Calculated properties

1. low-cristobalite SiO₂(101) carrying 4.9 single (Q³) SiOH groups per 100 Å², reaction O-SiI3* + NH3 → O-SiI2(NH2)* + HI (co-reactant's ligand exchange; following O-H* + SiI4 → O-SiI3* + HI; the grafted Si is bonded to one O of the surface), slab area 1.63 nm² per cell: HSE06-D3(BJ)//r²SCAN+rVV10 (remark: not checked against measurements) adsorption energy before reaction (negative if bound) -0.74 eV, reaction energy (from the separated reactants to the separated products) 0.04 eV, reaction energy (from the separated reactants to the separated products, at the best site found) -0.04 eV, reaction energy (from the separated reactants to the adsorbed products, before desorption) -0.47 eV, desorption energy of the gaseous product 0.51 eV
2. bare anatase TiO2(101), reaction SiCl4 → SiCl3* + Cl* (dissociative adsorption), 1.16 nm² cell: RPBE//r²SCAN+rVV10 (remark: not checked against measurements) adsorption energy before reaction (negative if bound) 0.37 eV, reaction energy (from the separated reactants to the product) 0.11 eV
3. β-ZrF₄(100) surface, ligand transfer F* + AlCl(CH3)2 → CH3* + AlFCl(CH3), which hands CH3 to a top Zr atom (originally bonded to 6 F; already with 1 CH3 in place of as many F), 1.54 nm^2 surface supercell: rev-vdW-DF2//r²SCAN+rVV10 (remark: not checked against measurements) adsorption energy before reaction (negative if bound) -1.38 eV, reaction energy (from the separated reactants to the adsorbed products, before desorption) -0.44 eV, reaction energy (from the separated reactants to the separated products, in the surface's lowest form found) 0.61 eV
4. 2×1-reconstructed Si₀.₅Ge₀.₅(100) surface, one Cl per dimer atom, etch step (*Ge)2(*GeCl)SiCl + Cl(g) → (*Ge)2SiCl2 + *GeCl• (Cl• breaking the Si-Ge dimer bond, from the Si side), four-coordinate silicon site, initial bond distances 2.04 Å to chlorine and 2.38, 2.39 and 2.46 Å to germanium, 1.22 nm² cell: RPBE//r²SCAN+rVV10 (remark: not checked against measurements; one random arrangement of the alloy; without the halogen atom's spin-orbit coupling) adsorption energy before reaction (negative if bound) -0.10 eV, reaction energy (from the separated reactants to the product) -1.08 eV
5. monoclinic-phase ZrO₂(001) hydroxylated to 7.5 bridging OH per nm², etch step *Zr + *OH + HI(g) → *Zr-I + H2O(g) (HI turning OH into H2O), supercell cross-section 1.07 nm²: r²SCAN+rVV10 (remark: not checked against measurements) adsorption energy before reaction (negative if bound) -0.46 eV, reaction energy (from the separated reactants to the separated products) 0.21 eV, reaction energy (from the separated reactants to the adsorbed products, before desorption) -1.03 eV, desorption energy of the gaseous product 1.24 eV
6. zb-ZnS(110) at one H₂S per top-layer Zn, with 1/3 of the H₂S dissociated into SH and H, reaction S-H* + ZnEt2 → S-ZnEt* + C2H6 (first ligand exchange), periodic surface cell, 1.22 nm²: RPBE//r²SCAN+rVV10 (remark: not checked against measurements; the reference surface relaxed to a lower form) adsorption energy before reaction (negative if bound) 0.41 eV, reaction energy (from the separated reactants to the separated products) -1.42 eV, reaction energy (from the separated reactants to the separated products, at the best site found) -1.83 eV, reaction energy (from the separated reactants to the adsorbed products, before desorption) -1.25 eV, desorption energy of the gaseous product -0.17 eV
7. bare Ge(111), with adatoms and rest atoms (2×2), etch step SF4(g) → F (on 1 Ge) + SF3 (on 1 Ge) (SF4 breaking its S-F bond), supercell cross-section 1.66 nm²: HSE06-D3(BJ)//r²SCAN+rVV10 (remark: not checked against measurements) adsorption energy before reaction (negative if bound) -0.37 eV, reaction energy (from the separated reactants to the product) -2.21 eV
8. hydroxylated w-ZnO(101̄0) (3.0 terminal OH, 3.0 bridging OH and 3.0 H₂O per nm²), reaction O-H* + MgCp2 → O-Mg(C5H5)* + CpH (first ligand exchange), periodic surface cell, 1.34 nm²: HSE06-D3(BJ)//r²SCAN+rVV10 (remark: not checked against measurements; other bonds change too) adsorption energy before reaction (negative if bound) -1.43 eV, reaction energy (from the separated reactants to the separated products) -1.09 eV, reaction energy (from the separated reactants to the adsorbed products, before desorption) -1.74 eV, desorption energy of the gaseous product 0.64 eV
9. F-covered amorphous Al₂O₃ (7.2 F atoms/nm²), ligand transfer F* + CCl4 → Cl* + CFCl3, which hands Cl to a top Al atom (originally bonded to 2 O and 2 F), 1.11 nm^2 surface supercell: HSE06-D3(BJ)//r²SCAN+rVV10 (remark: not checked against measurements; one patch of a glass that a learned potential made; the surface is metastable, as it has a lower form) adsorption energy before reaction (negative if bound) -0.66 eV, reaction energy (from the separated reactants to the separated products) -0.06 eV, reaction energy (from the separated reactants to the adsorbed products, before desorption) -0.53 eV, desorption energy of the gaseous product 0.47 eV
10. InF₃(011̄2) surface, ligand transfer F* + BCl3 → Cl* + BFCl2, which hands Cl to a top In atom (originally bonded to 6 F; already with 2 Cl in place of as many F), 1.17 nm^2 surface supercell: ωB97M-V//r²SCAN+rVV10 (remark: not checked against measurements) adsorption energy before reaction (negative if bound) -1.52 eV
11. hydroxyl-terminated hexagonal La₂O₃(0001) with a surface OH density of 10.0 nm⁻², reaction O-H* + Si2Cl6 → O-Si(SiCl3)Cl2* + HCl (first ligand exchange; SiCl3 = trichlorosilyl), periodic surface cell, 1.20 nm²: HSE06-D3(BJ)//r²SCAN+rVV10 (remark: not checked against measurements) adsorption energy before reaction (negative if bound) -3.05 eV, reaction energy (from the separated reactants to the separated products) -1.76 eV, reaction energy (from the separated reactants to the separated products, at the best site found) -2.53 eV
12. amorphous HfF4, ligand transfer F* + SiHCl(CH3)2 → H* + SiFCl(CH3)2, which hands H to a top Hf atom (originally bonded to 6 F), 1.39 nm² cell: HSE06-D3(BJ)//r²SCAN+rVV10 (remark: not checked against measurements; one site of one small amorphous model) adsorption energy before reaction (negative if bound) -0.84 eV, reaction energy (from the separated reactants to the separated products) 0.86 eV, reaction energy (from the separated reactants to the adsorbed products, before desorption) 0.11 eV, desorption energy of the gaseous product 0.75 eV
13. otherwise bare GaSb(110), reaction H2(g) + Cl* → H* + HCl(g) (exchange with a surface group; the molecule's H atom bonds to the surface group's Cl atom, and the rest of the molecule stays on the surface) at a surface Ga atom, H on an adjacent Sb, 1.58 nm² surface cell: ωB97M-V//r²SCAN+rVV10 (remark: not checked against measurements) adsorption energy before reaction (negative if bound) -0.14 eV, reaction energy (from the separated reactants to the separated products) 1.10 eV, reaction energy (from the separated reactants to the adsorbed products, before desorption) 0.64 eV, desorption energy of the gaseous product 0.47 eV
14. Si(100)-(2×1):H with one H per dimer atom, etch step (*Si)2(*SiH)Si• + NF3(g) → (*Si)2(*SiH)SiF + NF2(g) (the dangling bond taking F from NF3), supercell cross-section 1.18 nm²: HSE06-D3(BJ)//r²SCAN+rVV10 with a ωB97M-V cluster correction (remark: not checked against measurements) adsorption energy before reaction (negative if bound) -0.11 eV, reaction energy (from the separated reactants to the separated products) -3.33 eV, reaction energy (from the separated reactants to the adsorbed products, before desorption) -3.46 eV, desorption energy of the gaseous product 0.13 eV
15. clean GaP(110) surface, reaction Ga(C2H5)3(g) → Ga(C2H5)2* + C2H5* (dissociative adsorption; Ga(C2H5)2 goes to the P atom and C2H5 to the Ga atom) at two bonded surface atoms (bare Ga and bare P), slab area 1.25 nm² per cell: RPBE//r²SCAN+rVV10 (remark: not checked against measurements) adsorption energy before reaction (negative if bound) 0.15 eV, reaction energy (from the separated reactants to the product) -0.29 eV
16. amorphous Si3N4 with 4.3 NH2 and 4.3 NH per nm², etch step (*N)3Si(OH) + H2O(g) → (*N)2Si(OH)2 + *NH (H2O breaking the Si-N back bond, with a neighbouring group of the surface as the proton's relay), at the Si that starts bonded to O at 1.65, N at 1.73, N at 1.78 and N at 1.79 Å, whose 1.73 Å bond breaks, 1.16 nm² cell: r²SCAN+rVV10 (remark: not checked against measurements; one patch of a glass that a learned potential made; one site of one small amorphous model; the surface is metastable, as it has a lower form) adsorption energy before reaction (negative if bound) -0.87 eV, reaction energy (from the separated reactants to the product, at the best site found) -1.72 eV
17. bare (111) facet of bixbyite-structured Y₂O₃, ligand transfer O* + NbCl5 → O-NbCl4* + Cl*, which hands Cl to a top Y atom (originally bonded to 5 O), 1.94 nm^2 surface supercell: rev-vdW-DF2//r²SCAN+rVV10 (remark: not checked against measurements) adsorption energy before reaction (negative if bound) -3.64 eV
18. otherwise bare InAs(110), reaction H2(g) + CH3* → H* + CH4(g) (exchange with a surface group; the molecule's H atom bonds to the surface group's C atom, and the rest of the molecule stays on the surface) at a surface In atom, H on an adjacent As, 1.57 nm² surface cell: RPBE//r²SCAN+rVV10 (remark: not checked against measurements) adsorption energy before reaction (negative if bound) 0.06 eV, reaction energy (from the separated reactants to the separated products) -0.28 eV, reaction energy (from the separated reactants to the adsorbed products, before desorption) -0.16 eV, desorption energy of the gaseous product -0.12 eV
19. ScF3(100) at its fivefold site, ligand transfer F* + TiCl4 → Cl* + TiFCl3, which hands Cl to a top Sc atom (originally bonded to 5 F; already with 2 Cl in place of as many F), 1.62 nm² cell: rev-vdW-DF2//r²SCAN+rVV10 (remark: not checked against measurements) adsorption energy before reaction (negative if bound) -0.93 eV
20. H-terminated InP(001)-(2×2), reaction GaCl3(g) + H* → GaCl2* + HCl(g) (exchange with a surface group; the molecule's Cl atom bonds to the surface group's H atom, and the rest of the molecule stays on the surface) at a surface P atom, one H atom per surface dimer, 1.39 nm² supercell: rev-vdW-DF2//r²SCAN+rVV10 (remark: not checked against measurements) adsorption energy before reaction (negative if bound) -1.68 eV, reaction energy (from the separated reactants to the separated products) 0.25 eV, reaction energy (from the separated reactants to the adsorbed products, before desorption) -0.09 eV, desorption energy of the gaseous product 0.34 eV
21. otherwise H-covered GaN(0001), reaction H2O(g) + CH3* → OH* + CH4(g) (exchange with a surface group; the molecule's H atom bonds to the surface group's C atom, and the rest of the molecule stays on the surface) at a surface Ga atom, H on three top atoms in four, a neighbouring Ga bears H, 1.05 nm² cell: RPBE//r²SCAN+rVV10 (remark: not checked against measurements) adsorption energy before reaction (negative if bound) -0.68 eV, reaction energy (from the separated reactants to the separated products) -0.61 eV, reaction energy (from the separated reactants to the adsorbed products, before desorption) -0.40 eV, desorption energy of the gaseous product -0.21 eV
22. LaF₃(0001) surface, ligand transfer F* + HBr → Br* + HF, which hands Br to a top La atom (originally bonded to 9 F), 1.33 nm^2 surface supercell: ωB97M-V//r²SCAN+rVV10 (remark: not checked against measurements) adsorption energy before reaction (negative if bound) -0.43 eV, reaction energy (from the separated reactants to the separated products) -0.30 eV, reaction energy (from the separated reactants to the adsorbed products, before desorption) -0.80 eV, desorption energy of the gaseous product 0.50 eV
23. bare GaAs(110), etch step *Ga + *AsH2 + HCl(g) → *Ga-Cl + AsH3(g) (HCl turning AsH2 into AsH3; once the site has reacted with 2 HCl), 1.35 nm² cell: r²SCAN+rVV10 (remark: not checked against measurements) adsorption energy before reaction (negative if bound) -0.53 eV, reaction energy (from the separated reactants to the separated products) 0.66 eV, reaction energy (from the separated reactants to the separated products, at the best site found) -0.56 eV, reaction energy (from the separated reactants to the adsorbed products, before desorption) -0.20 eV
24. bixbyite In₂O₃(111) with a bridging hydroxyl coverage of 3.4 OH/nm², reaction O-InMe2* + O3 → O-InMe(CH2-OOOH)* (oxidant's insertion; following O-H* + InMe3 → O-InMe2* + CH4; the grafted In is bonded to one O and one OH of the surface), periodic surface cell, 1.78 nm²: rev-vdW-DF2//r²SCAN+rVV10 (remark: not checked against measurements) adsorption energy before reaction (negative if bound) -0.51 eV, reaction energy (from the separated reactants to the product) -2.12 eV, reaction energy (from the separated reactants to the product, at the best site found) -2.18 eV